Computed values

We ran r2SCAN on V3AgO8 in P21/m and found that its mean atomic volume is 12.4 Å3/atom.
When LaYAlSi in Amm2 is calculated with r2SCAN, the reflectivity (450 nm) is 48 %, the reflectivity (550 nm) is 44 %, the reflectivity (633 nm) is 45 % and the reflectivity (650 nm) is 46 %.